crystal; symmetry; theory; result
Ba4Bi3NiO12; Im-3m; r2SCAN+U; "Ni 3d electron count per atom (filled states) 8.1; Ni 3d-band center vs. E_F (occupied states) -4.07 eV; O 2p electron count per atom (filled states) 5.1; O 2p-band center vs. E_F (occupied states) -3.18 eV"
Bi2O2(BO3); Cmc2_1, No. 36; r2SCAN meta-GGA; "Bi 6s electron count per atom (filled states) 1.7; Bi 6s-band center vs. E_F (occupied states) -8.40 eV; Bi 6p electron count per atom (filled states) 1.2; Bi 6p-band center vs. E_F (occupied states) -4.18 eV; B 2p electron count per atom (filled states) 1.0; B 2p-band center vs. E_F (occupied states) -4.72 eV"
TiFe6Ge6; P6/mmm, No. 191; r2SCAN meta-GGA; "Ti 3d electron count per atom (filled states) 3.0; Ti 3d-band center vs. E_F (occupied states) -1.59 eV; Fe 3d electron count per atom (filled states) 6.8; Fe 3d-band center vs. E_F (occupied states) -2.87 eV; Ge 4s electron count per atom (filled states) 1.5; Ge 4s-band center vs. E_F (occupied states) -9.27 eV"
MnIr4Ga3; Pmmm; r2SCAN meta-GGA; "Mn 3d electron count per atom (filled states) 5.5; Mn 3d-band center vs. E_F (occupied states) -2.95 eV; Ir 5d electron count per atom (filled states) 8.1; Ir 5d-band center vs. E_F (occupied states) -3.41 eV; Ga 4s electron count per atom (filled states) 1.0; Ga 4s-band center vs. E_F (occupied states) -8.52 eV"
BaSr2Bi2; P-3m1, No. 164; r2SCAN+rVV10; "Ba 5p electron count per atom (filled states) 6.0; VBM-referenced center of mass of the occupied Ba 5p partial DOS -13.49 eV; Bi 6s electron count per atom (filled states) 1.8; VBM-referenced center of mass of the occupied Bi 6s partial DOS -9.45 eV; Bi 6p electron count per atom (filled states) 5.0; VBM-referenced center of mass of the occupied Bi 6p partial DOS -0.88 eV"
UPt2Ge2; P4/nmm, No. 129; r2SCAN meta-GGA; "Ge 4s electron count per atom (filled states) 1.3; Ge 4s-band center vs. E_F (occupied states) -9.53 eV; Ge 4p electron count per atom (filled states) 2.8; Ge 4p-band center vs. E_F (occupied states) -4.08 eV"
CrAs2F; C2, No. 5; r2SCAN meta-GGA; "Cr 3d electron count per atom (filled states) 4.5; Cr 3d-band center vs. E_F (occupied states) -2.45 eV; As 4s electron count per atom (filled states) 1.7; As 4s-band center vs. E_F (occupied states) -11.01 eV; As 4p electron count per atom (filled states) 3.3; As 4p-band center vs. E_F (occupied states) -3.14 eV"
Er2Te4SO14; P-1; r2SCAN meta-GGA; "Er 5d electron count per atom (filled states) 1.1; VBM-referenced center of mass of the occupied Er 5d partial DOS -3.25 eV; Te 5s electron count per atom (filled states) 1.4; VBM-referenced center of mass of the occupied Te 5s partial DOS -7.88 eV; Te 5p electron count per atom (filled states) 1.9; VBM-referenced center of mass of the occupied Te 5p partial DOS -4.09 eV"
LaZn2Ge; P4/mmm, No. 123; r2SCAN meta-GGA; "Ge 4s electron count per atom (filled states) 1.6; Ge 4s-band center vs. E_F (occupied states) -7.96 eV; Ge 4p electron count per atom (filled states) 3.1; Ge 4p-band center vs. E_F (occupied states) -2.16 eV"
Sc6As2Te3S; C2/m; r2SCAN meta-GGA; "Te 5s electron count per atom (filled states) 1.7; Te 5s-band center vs. E_F (occupied states) -12.39 eV; Te 5p electron count per atom (filled states) 4.7; Te 5p-band center vs. E_F (occupied states) -3.99 eV; S 3p electron count per atom (filled states) 4.7; S 3p-band center vs. E_F (occupied states) -5.68 eV"
La2Pd4GaSn3; P-4m2, No. 115; r2SCAN meta-GGA; "La 5d electron count per atom (filled states) 2.0; La 5d-band center vs. E_F (occupied states) -2.14 eV; La 4f electron count per atom (filled states) 0.1; La 4f-band center vs. E_F (occupied states) -1.70 eV; Pd 4d electron count per atom (filled states) 9.3; Pd 4d-band center vs. E_F (occupied states) -3.34 eV"
CoNiPd2; P-1, No. 2; r2SCAN meta-GGA; "Co 3d electron count per atom (filled states) 7.6; Co 3d-band center vs. E_F (occupied states) -2.99 eV; Ni 3d electron count per atom (filled states) 8.8; Ni 3d-band center vs. E_F (occupied states) -1.96 eV; Pd 4d electron count per atom (filled states) 9.4; Pd 4d-band center vs. E_F (occupied states) -3.16 eV"
Rb3ErSc2S6; C2/m, No. 12; r2SCAN+rVV10; "Rb 4p electron count per atom (filled states) 6.0; VBM-referenced center of mass of the occupied Rb 4p partial DOS -10.49 eV; Er 5d electron count per atom (filled states) 1.8; Sc 3d electron count per atom (filled states) 1.5; S 3p electron count per atom (filled states) 5.0; VBM-referenced center of mass of the occupied S 3p partial DOS -1.70 eV"
ZrTa2Ru2; Cmcm, No. 63; r2SCAN meta-GGA; "Zr 4d electron count per atom (filled states) 3.0; Zr 4d-band center vs. E_F (occupied states) -3.05 eV; Ta 5d electron count per atom (filled states) 3.9; Ta 5d-band center vs. E_F (occupied states) -2.95 eV; Ru 4d electron count per atom (filled states) 7.3; Ru 4d-band center vs. E_F (occupied states) -3.40 eV"
Mo4Ni2C; Fd-3m, No. 227; r2SCAN meta-GGA; "Mo 4d electron count per atom (filled states) 5.2; Mo 4d-band center vs. E_F (occupied states) -3.12 eV; Ni 3d electron count per atom (filled states) 8.7; Ni 3d-band center vs. E_F (occupied states) -2.56 eV; C 2p electron count per atom (filled states) 3.2; C 2p-band center vs. E_F (occupied states) -5.20 eV"
Y4PtAg3; Pmm2; r2SCAN meta-GGA; "Y 4d electron count per atom (filled states) 2.1; Y 4d-band center vs. E_F (occupied states) -2.04 eV; Pt 5d electron count per atom (filled states) 9.0; Pt 5d-band center vs. E_F (occupied states) -3.47 eV; Ag 4d electron count per atom (filled states) 9.7; Ag 4d-band center vs. E_F (occupied states) -5.50 eV"
Rb2AuBi; Cmcm; r2SCAN+rVV10; "Bi 6p electron count per atom (filled states) 4.3; VBM-referenced center of mass of the occupied Bi 6p partial DOS -1.26 eV"
NiSe2O5; C2/c, No. 15; r2SCAN+U+rVV10; "Ni 3d electron count per atom (filled states) 8.2; VBM-referenced center of mass of the occupied Ni 3d partial DOS -3.03 eV; Se 4p electron count per atom (filled states) 2.1; VBM-referenced center of mass of the occupied Se 4p partial DOS -5.21 eV; O 2p electron count per atom (filled states) 4.9; VBM-referenced center of mass of the occupied O 2p partial DOS -3.30 eV"
C4H4Al2Br6N2; P2_1/c, No. 14; r2SCAN+rVV10; "Al 3p electron count per atom (filled states) 1.0; VBM-referenced center of mass of the occupied Al 3p partial DOS -2.35 eV; C 2p electron count per atom (filled states) 2.4; VBM-referenced center of mass of the occupied C 2p partial DOS -5.41 eV; N 2p electron count per atom (filled states) 3.1; VBM-referenced center of mass of the occupied N 2p partial DOS -5.44 eV"
ScRh6GeP3; P-6, No. 174; r2SCAN meta-GGA; "Sc 3d electron count per atom (filled states) 1.8; Sc 3d-band center vs. E_F (occupied states) -2.82 eV; Rh 4d electron count per atom (filled states) 8.3; Rh 4d-band center vs. E_F (occupied states) -3.16 eV; Ge 4s electron count per atom (filled states) 1.4; Ge 4s-band center vs. E_F (occupied states) -9.88 eV"
Pt2HfSn; Cmcm, No. 63; r2SCAN meta-GGA; "Sn 5p electron count per atom (filled states) 2.7; Sn 5p-band center vs. E_F (occupied states) -3.84 eV"
NiPtS4; C2/m, No. 12; r2SCAN+rVV10; "Ni 3d electron count per atom (filled states) 8.5; Ni 3d-band center vs. E_F (occupied states) -3.24 eV; Pt 5d electron count per atom (filled states) 8.2; Pt 5d-band center vs. E_F (occupied states) -4.68 eV; S 3p electron count per atom (filled states) 4.4; S 3p-band center vs. E_F (occupied states) -3.97 eV"
Rb2NaNpCl6; P21/c; r2SCAN+U; "Rb 4p electron count per atom (filled states) 6.0; VBM-referenced center of mass of the occupied Rb 4p partial DOS -10.57 eV; Np 6d electron count per atom (filled states) 1.7; Np 5f electron count per atom (filled states) 4.2; VBM-referenced center of mass of the occupied Np 5f partial DOS -0.28 eV; Cl 3p electron count per atom (filled states) 5.6"
PdC10N2H8I2Cl2; P-1; r2SCAN+rVV10; "C 2p electron count per atom (filled states) 2.8; VBM-referenced center of mass of the occupied C 2p partial DOS -5.60 eV; I 5p electron count per atom (filled states) 4.9; VBM-referenced center of mass of the occupied I 5p partial DOS -1.94 eV; Cl 3p electron count per atom (filled states) 5.5; VBM-referenced center of mass of the occupied Cl 3p partial DOS -2.11 eV"
Tl2ScGaI6; R3; r2SCAN+rVV10; "Ga 4p electron count per atom (filled states) 1.1; I 5p electron count per atom (filled states) 5.3; VBM-referenced center of mass of the occupied I 5p partial DOS -1.96 eV"
Pd2Cu3Zn4; C2/m; r2SCAN meta-GGA; "Pd 4d electron count per atom (filled states) 9.6; Pd 4d-band center vs. E_F (occupied states) -3.46 eV; Cu 3d electron count per atom (filled states) 9.8; Cu 3d-band center vs. E_F (occupied states) -3.10 eV; Zn 3d electron count per atom (filled states) 10; Zn 3d-band center vs. E_F (occupied states) -7.65 eV"
La2PtP2; P6_3/mmc, No. 194; r2SCAN meta-GGA; "P 3p electron count per atom (filled states) 3.8; P 3p-band center vs. E_F (occupied states) -2.72 eV"
TiCu5Sn2; P4/mmm; r2SCAN meta-GGA; "Sn 5p electron count per atom (filled states) 3.5; Sn 5p-band center vs. E_F (occupied states) -4.10 eV"
La2MgAg2; P4/mbm, No. 127; r2SCAN meta-GGA; "La 5d electron count per atom (filled states) 2.5; La 5d-band center vs. E_F (occupied states) -1.61 eV; La 4f electron count per atom (filled states) 0.1; La 4f-band center vs. E_F (occupied states) -1.52 eV; Ag 4d electron count per atom (filled states) 9.7; Ag 4d-band center vs. E_F (occupied states) -5.37 eV"
RbPrNb2O7; Imma; r2SCAN meta-GGA; "O 2p electron count per atom (filled states) 4.9; VBM-referenced center of mass of the occupied O 2p partial DOS -2.10 eV"
Fe2AlO2(BO3); Pbam, No. 55; r2SCAN+U; "O 2p electron count per atom (filled states) 5.1; VBM-referenced center of mass of the occupied O 2p partial DOS -5.32 eV"
Cm2CF2; P-3m1; r2SCAN meta-GGA; "F 2p electron count per atom (filled states) 5.5; VBM-referenced center of mass of the occupied F 2p partial DOS -6.55 eV"